Crystal  Space group  Case  Functional  Remark  Work function [eV]
Mo1 Ta4(10-11) surface  No. 166  11.5 Å film  r2SCAN meta-GGA  -  3.65
Au5 Y3(10-10) surface  No. 189  18.9 Å film  HSE06 hybrid DFT  -  3.38
SrNiGe2  Cmmm  (100) surface, 6.2 Å film  HSE06 hybrid DFT  -  3.74
Nb2 Se3  No. 156  two-dimensional crystal, 1 layer  rMS-RPBEl  doubtful  5.02
ZrCr2Al4  I4/mmm  (101) surface, 7.9 Å film  DFT (PBEsol)  -  4.54
Fe1 Pd5(010) surface  No. 65  11.4 Å film  DFT (PBEsol)  -  5.04
Ag3 Pt1(010) surface  No. 12  7.1 Å film  HSE06 hybrid DFT  -  4.29
Sr4Au2N  I4/mmm  (100) surface, 7.6 Å film  HSE06 hybrid DFT  -  2.48
Au1 Ba1 In2 Si1(100) surface  No. 107  9.2 Å film  r2SCAN meta-GGA  -  3.62
Ag1 Ca1 Ga4(110) surface  No. 12  10.2 Å film  DFT (PBEsol)  doubtful: the cells may differ in a second way, such as a distortion that only some of them made, so their differences needn't come from the stated change  4.13
As1 Ga1 Mg1(001) surface  No. 5  15.0 Å film  DFT (PBEsol)  doubtful: the cell's symmetry or starting geometry may have kept it from a lower structure  3.41
NiAs-type AlP(11-20) surface  No. 194  10.7 Å film  HSE06 hybrid DFT  -  5.89